Within HSE06-D3(BJ)//r2SCAN+rVV10, the etch step (*N)2SiF2 + Cl(g) → (*N)SiClF2 + *N• (Cl• breaking the Si-N back bond, from the Si side; once the site has reacted with 1 HF; the site also has a dative bond to *NH2) on β-phase Si3N4(0001) with surface densities of 6.0 nm⁻² for fluorine and 6.0 nm⁻² for NH (1.50 nm² cell) (remark: not checked against measurements; the gas has taken charge in one state, which semilocal DFT tends to put too low; without the halogen atom's spin-orbit coupling) is found to have an adsorption energy before reaction (negative if bound) of -0.11 eV.
Within HSE06-D3(BJ)//r2SCAN+rVV10, the reaction (O)2SiH(NMe2)* + H2O → (O)2SiH(OH)* + HNMe2 (co-reactant's ligand exchange; following O-H* + SiH(NMe2)3 → O-SiH(NMe2)2* + HNMe2 and then O-H* + O-SiH(NMe2)2* → (O)2SiH(NMe2)* + HNMe2; the grafted Si is bonded to two O of the surface) on SiO2 (amorphous, OH coverage 4.1 nm⁻²) (1.45 nm² cell) (remark: not checked against measurements; one patch of a glass that a learned potential made) is found to have an adsorption energy before reaction (negative if bound) of -0.52 eV, a reaction energy (from the separated reactants to the separated products) of -0.28 eV, a reaction energy (from the separated reactants to the separated products, at the best site found) of -0.36 eV, a reaction energy (from the separated reactants to the adsorbed products, before desorption) of -1.00 eV and a desorption energy of the gaseous product of 0.72 eV.
Within HSE06-D3(BJ)//r2SCAN+rVV10, the reaction SiH3Cl(g) → SiH3* + Cl* (dissociative adsorption) at the two atoms of one dimer (bare Ge and bare Ge) on Cl-terminated Ge(001)-(2×1) except at the reaction site (2.56 nm² cell) (remark: not checked against measurements) is found to have an adsorption energy before reaction (negative if bound) of -0.83 eV and a reaction energy (from the separated reactants to the product) of -1.69 eV.
The reaction O-AlEt2* + O3 → O-AlEt(OOOEt)* (oxidant's insertion; following O-H* + AlEt3 → O-AlEt2* + C2H6; the grafted Al is bonded to one O and one OH of the surface) on hydroxylated alpha-Al2O3 (0001) surface with 15.3 bridging OH groups per square nanometre (1.37 nm² cell) was studied in HSE06-D3(BJ)//r2SCAN+rVV10 (remark: not checked against measurements; an electron probably moves on adsorption; the surface has already gained unpaired spins), where its adsorption energy before reaction (negative if bound) equals -1.48 eV.